With SCAN, we obtain for K2LaRuO6 (Fm-3m) a formation energy of -1.96 eV per atom. With LDA, we obtain for Ga$_{2}$ZnAu (Cmcm, orthorhombic) (remark: doubtful: it includes the strain energy of another functional's geometry) a formation energy of -0.12 eV per atom. With MACE-MPA-0 (machine-learned potential), we obtain for GaMnTiC (P-6m2, hexagonal) a formation energy of -0.47 eV per atom. Calculations on CuRbGe$_{2}$ (P4$_{2}$/mmc, tetragonal) with r²SCAN (remark: doubtful: it relaxed to a cell whose proportions differ from the given one's by over 8%) yield a formation energy of 0.45 eV per atom. With AM05, we obtain for Ca3GeO5 (P-43m) a formation energy of -2.60 eV per atom. Calculations on SbInO$_{3}$ (Cm, monoclinic) with PBEsol (remark: doubtful: it relaxed to a cell whose proportions differ from the given one's by over 8%) yield a formation energy of -1.46 eV per atom. Calculations on WMnSe4 (C2/m) with MACE-MPA-0 (machine-learned potential) (remark: doubtful: it includes the strain energy of another functional's geometry) yield a formation energy of -0.38 eV per atom. Calculations on Pd$_{2}$PtCa (P4/mmm, tetragonal) with HSE06 yield a formation energy of -0.64 eV per atom. With PBEsol, we obtain for Au$_{2}$SrGeO$_{4}$ (I222, orthorhombic) a formation energy of -1.29 eV per atom. With rVV10, we obtain for C28H18P6 (P-1) (remark: doubtful: it relaxed to a cell whose proportions differ from the given one's by over 8%) a formation energy of 0.11 eV per atom. Calculations on Cu$_{4}$V$_{3}$Ta (Pmm2, orthorhombic) with MS0 yield a formation energy of 0.05 eV per atom. With vdW-DF, we obtain for Ir2Pt3 (R-3m) (remark: doubtful: it includes the strain energy of another functional's geometry) a formation energy of 0.06 eV per atom. With r²SCAN, we obtain for HgZnCdMgTe$_{4}$ (Pmm2, orthorhombic) a formation energy of -0.59 eV per atom. With PBEsol, we obtain for Co$_{4}$TiZrSc$_{2}$ (P4/mmm, tetragonal) a formation energy of -0.35 eV per atom. Calculations on Sn$_{2}$RbCsO$_{3}$ (R-3m, rhombohedral) with BEEF-vdW yield a formation energy of -1.50 eV per atom. With r²SCAN, we obtain for Cd$_{4}$SeS$_{3}$ (Cmmm, orthorhombic) a formation energy of -0.69 eV per atom. With LDA, we obtain for IrTiGe (P-6m2, hexagonal) a formation energy of -0.77 eV per atom. Calculations on ZnBa$_{2}$O$_{3}$ (P-3m1, trigonal) with SevenNet-l3i5 (machine-learned potential) yield a formation energy of -1.89 eV per atom. With WC, we obtain for Fe$_{4}$TiHf$_{3}$ (P4/mmm, tetragonal) a formation energy of -0.37 eV per atom. With PBEsol, we obtain for Sc2AuGa3 (P3m1) a formation energy of -0.72 eV per atom. With PBEsol, we obtain for Pb$_{2}$GeBeTe$_{4}$ (Cmmm, orthorhombic) a formation energy of -0.03 eV per atom. Calculations on InNiZrLi (P-43m, cubic) with PBEsol yield a formation energy of -0.26 eV per atom. With TM, we obtain for Cu$_{5}$Rh (C2/m, monoclinic) (remark: doubtful: it includes the strain energy of another functional's geometry) a formation energy of 0.02 eV per atom. Calculations on HgPbSe$_{2}$ (C2/m, monoclinic) with MACE-MPA-0 (machine-learned potential) yield a formation energy of -0.30 eV per atom.